an isolated pair of neutral O and Pd atoms, lowest electronic state found, head-on collision, by centre-of-mass energy by scalar-relativistic PBE0 (remark: not checked against measurements) -> minimum approach distance at an energy of 1 eV 1.434 Å, minimum approach distance at an energy of 3 eV 1.369 Å, minimum approach distance at an energy of 10 eV 1.237 Å, minimum approach distance at an energy of 30 eV 1.064 Å, minimum approach distance at an energy of 100 eV 0.842 Å, minimum approach distance at an energy of 300 eV 0.647 Å
clean Si(001) 2×1, reaction AsH2C(CH3)3(g) → AsHC(CH3)3* + H* (dissociative adsorption; AsHC(CH3)3 goes to the Si atom and H to the Ge atom) at the two atoms of one dimer (bare Si and bare Ge), 2.36 nm² cell by HSE06-D3(BJ)//r²SCAN+rVV10 (remark: r2SCAN+rVV10 missed its lab check on barriers) -> activation energy with respect to the adsorbed reactant 0.84 eV, transition-state energy relative to the separated reactants -0.97 eV, reverse barrier 1.34 eV
N_O in low-density a-InGaZnO4 (5.53 g/cm³), mean over sites by HSE06 (relaxed in HSE06) (remark: a learned potential made the glass; not checked against measurements, and a related check on crystals missed) -> defect correlation energy U_eff -0.06 eV
bare monoclinic HfO2(-111), ligand transfer O* + SOCl2 → O-SOCl* + Cl*, which hands Cl to a top Hf atom (originally bonded to 6 O), 1.31 nm² cell by r²SCAN+rVV10 -> change in zero-point energy on adsorption, before reaction 0.03 eV
MgO [#225], in tension along [111], other stresses relaxed by DFT (r2SCAN) (remark: not checked against measurements; in r2SCAN an instability sets in before the peak) -> engineering tensile strain at peak stress 42.5 %
non-crystalline Ga-Zn oxide of metal composition Ga:Zn = 5:1, Ga atom (bonded to 5 O; 3.31 Å from the defect) at an O vacancy holding one H (charge -1; as H on metal; the missing O was bonded to 2 Ga and 2 Zn; nearest metals Ga at 1.4 Å, Ga at 1.7 Å, Ga at 2.1 Å, Ga at 3.0 Å and Ga at 3.6 Å) by DFT (r2SCAN) (remark: such values missed their lab check; a learned potential made the glass; metals trap two of the electrons, and in HSE06 such forms are almost never as stable as charge +1) -> ⁷¹Ga quadrupolar coupling constant C_Q -30.8 MHz, η (EFG) 0.82
isolated Mg⁰–La⁰ atom pair, lowest electronic state found, head-on collision, by centre-of-mass energy by scalar-relativistic LDA (remark: not checked against measurements) -> minimum approach distance at an energy of 1 eV 2.276 Å, minimum approach distance at an energy of 3 eV 2.057 Å, minimum approach distance at an energy of 10 eV 1.718 Å, minimum approach distance at an energy of 30 eV 1.411 Å, minimum approach distance at an energy of 100 eV 1.047 Å, minimum approach distance at an energy of 300 eV 0.775 Å
the gas-phase protolysis Ir(C2H4)2Cp + HCOOH → Ir(C2H4)2(HCOO) + CpH by transition-state theory with Eckart tunneling on PBE0-D3(BJ)//ωB97X-D3(BJ) (remark: the same calculation in ωB97M-V missed its lab check on rates) -> log₁₀ of the second-order rate constant (cm³ molecule⁻¹ s⁻¹) in the infinite-pressure limit at 100 °C -30.9, log₁₀ of the second-order rate constant (cm³ molecule⁻¹ s⁻¹) in the infinite-pressure limit at 200 °C -27.6, log₁₀ of the second-order rate constant (cm³ molecule⁻¹ s⁻¹) in the infinite-pressure limit at 300 °C -25.4, log₁₀ of the second-order rate constant (cm³ molecule⁻¹ s⁻¹) in the infinite-pressure limit at 400 °C -23.8
a shorted capacitor of polar (Pca21) Hf0.5Zr0.5O2 (001) between N-ended WN(0001) electrodes, 8 cation planes thick, ordered alloy, NiAs-type WN strained to fit the film, abrupt single-domain model, polarization counted from cubic fluorite by self-consistent HSE06 on r²SCAN+rVV10 geometries (remark: the same calculation in HSE06 missed its lab check; the electrode is strained by up to 7.2%; the relaxation didn't fully converge; an electrode reconstructed; a hybrid is unreliable in the metal) -> φBn at the interface where P points from the electrode into the film 1.67 eV, n-type Schottky barrier with polarisation pointing towards the interface 3.39 eV, Φp (P pointing away from the interface) 4.13 eV, Φp (P pointing toward the interface) 2.42 eV
amorphous Ga-Zn oxide (Ga:Zn = 1:1), Zn atom (neighbours O at 1.96, 1.97, 1.99 and 2.01 Å; nearest metal Zn at 2.86 Å; 5.09 Å from the defect) at an O vacancy (charge +1; the missing O was bonded to 1 Ga and 3 Zn; nearest metals Ga at 1.9 Å, Zn at 2.5 Å, Zn at 2.6 Å, Zn at 2.7 Å and Ga at 3.6 Å) by DFT (r2SCAN) (remark: not checked against measurements; a learned potential made the glass; the isotropic part lacks core polarization; this form is never the stable one in HSE06) -> contact hyperfine coupling to the Zn-67 nucleus 8.5 MHz, principal ⁶⁷Zn HFCC (smallest in magnitude) 7.9 MHz, intermediate-magnitude ⁶⁷Zn A-tensor principal component 8.1 MHz, zinc-67 principal hyperfine parameter A of largest magnitude 9.5 MHz
zinc-blende InP [F-43m], O migration by the interstitial mechanism, path: the lowest for long-range travel, charge 0 by hybrid DFT (HSE06) (remark: the same calculation in r2SCAN missed its lab check) -> lowest eigenvalue of the saddle-point elastic dipole tensor relative to the orientation-averaged ground state (positive for lattice expansion) -3.1 eV, middle eigenvalue of ΔP = P_saddle − ⟨P_ground state⟩, with ⟨ ⟩ the average over orientations (positive for lattice expansion) -2.5 eV, largest principal value of the saddle-point elastic dipole tensor relative to the orientationally averaged ground-state dipole tensor (positive for lattice expansion) 0.7 eV
wurtzite AlN with Nd on 4.17% of the cation sites, stress-free, one quasi-random Al46Nd2N48 cell by r²SCAN+rVV10 -> piezoelectrically stiffened longitudinal sound velocity along the c axis 10.42 km s⁻¹
(401) symmetric tilt boundary about the [010] axis in rutile-phase TiO2 by DFT (r2SCAN) (remark: not checked against measurements; may depend on the cell's size; a lower structure may exist; the boundary is a wide layer) -> W_sep (to plain, relaxed crystal faces) 1.12 J m⁻²
reaction SiBr* + H* → HBr* + Si* on Si-terminated TiSi(210) (axes b < c < a) by RPBE//rev-vdW-DF2 (remark: not checked against measurements) -> ΔrE for separately adsorbed species 0.86 eV
H_i near the m-HfO2(001)/a-SiO2 interface, 1.6 Å into the amorphous SiO2 from interface 1, bonded to 1 O at charge +1, bonded to 1 Si at charge -1 by hybrid DFT (HSE06) (remark: one site in one model; includes a wider rearrangement of the stack; this method missed its lab check) -> trap energy above the monoclinic HfO2 valence band, +1/-1 transition 4.33 eV, depth of the +1/-1 charge transition level (CTL) below the CB edge of monoclinic HfO2 1.36 eV, Fermi level above the amorphous SiO2 VBM at which charge states +1 and -1 have equal formation energy 4.87 eV, (+1/-1) charge transition level below the CBM of amorphous SiO2 2.60 eV
bcc Nb, lattice vacancy (v_{Nb}) by DFT (PBEsol) (remark: this method makes the host too soft in shear; this method missed its lab check) -> change in defect formation energy at -1.5% volumetric strain under hydrostatic deformation -141 meV, change in defect formation energy at +1.5% volumetric strain under hydrostatic deformation 128 meV, formation energy shift under -2% in-plane biaxial strain on (110) -178 meV, formation energy shift under +2% in-plane biaxial strain on (110) 23 meV, change in defect formation energy at -1% strain under uniaxial stress along [100] -36 meV, change in defect formation energy at +1% strain under uniaxial stress along [100] 20 meV
β-Ga2O3 [C2/m], Te on O's site, on the O site with 4 Ga neighbours at a mean 2.01 Å, net spin 0 μB at charge +6 and 1 μB at charge +5, in a metastable form at charge +5 by HISS (remark: it has rearranged away from the named sites; the same atoms are lower as another defect; one charge is never the lowest (negative U); an unsure charge correction; one vibration describes it poorly; from an extrapolated curve; such values missed their lab check) -> dimensionless Huang–Rhys coupling constant S for the defect relaxing in charge state +5 from its charge +6 geometry 51
Si–Ge bond oxidation in SiH(OH)2-GeH3 (SiGe model cluster) by aqueous HO2⁻, 3 further explicit waters, etchant at 1 mol/L, an alternative to the lowest path found, multistep oxidation by PBE0-D3(BJ)/SMD//B3LYP-D4 (remark: this method missed its lab check; ωB97M-V's barriers for Ge and SiGe are far above those from measured etch rates) -> activation free energy at 25 °C (largest rise from the reactants or any earlier minimum) 47.1 kJ mol⁻¹
S_Ru substitution at the CSL Σ7 (321)[-111] symmetric tilt boundary in RuAl (CsCl structure), substituting for Ru 1.1 Å from the boundary plane, one solute atom per 1.00 nm² by DFT (r2SCAN) (remark: not checked against measurements; the solute relaxes over 1 Å off that site) -> bulk-to-segregation-site energy difference for the solute, substitutional in bulk RuAl as reference (negative = exothermic segregation) -1.31 eV
4H-SiC [P63mc], Be on Si's site next to interstitial O, 4H polytype, charge -2, Cs symmetry, atom: the defect's O, with 1 C, 1 Be and 1 Si as neighbours by DFT (r2SCAN) -> highest local vibrational mode (LVM) frequency with only this atom allowed to move 897 cm-1, ν̃_E (intermediate-stiffness axis, all other atoms fixed) 555 cm-1, Einstein wavenumber along the softest principal axis (all other atoms fixed) 271 cm-1
hydrolysis of the Sc–N bond in the ScN cluster model Sc(OH)2(H2O)-NHSc(OH)2(H2O) by H2O in aqueous solution, 3 further explicit waters, in pure water, hydrolysis by ωB97M-V/SMD//B3LYP-D4 (remark: this method missed its lab check; the metal has fewer neighbors than in many solids, so may react far more easily than its film; the metal may hold too few waters; ωB97M-V's barriers on metals are below measured ones; forms with a further bridge, which can be much lower, were left out) -> activation free energy at 25 °C (largest rise from the reactants or any earlier minimum) 56.9 kJ mol⁻¹, log10 of the Eyring rate constant per bond (s⁻¹) in pure water at 25 °C 2.8
distorted cubic TaN(100) without adsorbates, Cl atom (bonded to Ta of the surface) of reacted ClF3 (split into Cl (on Ta) and 3 × F (on Ta)), coverage 0.65 per nm² by r²SCAN+rVV10 (remark: the thin slab distorts; the surface is metastable, as it has a lower form; other products may be lower) -> Cl(adsorbate)-Ta(surface) bond distance 2.38 Å, height along the surface normal, measured from the adsorbate-free slab's topmost heavy atom 1.8 Å
the gas-phase reaction AsH2(OiPr) → AsH2(OH) + propene by PBE0-D3(BJ) (remark: not checked against measurements) -> enthalpy of activation at 298 K (one step) 240.0 kJ mol⁻¹, Δ‡S (one step, 298 K, 1 bar) 10 J/(mol K)
pristine Cu(111), reaction SiH(NMe2)3 → Si(NMe2)3* + H* (SiH(NMe2)3 = tris(dimethylamino)silane), 0.88 nm² cell by rev-vdW-DF2//r²SCAN+rVV10 (remark: not checked against measurements) -> energy of the adsorbed products relative to the separated reactants, with surface annealing -1.00 eV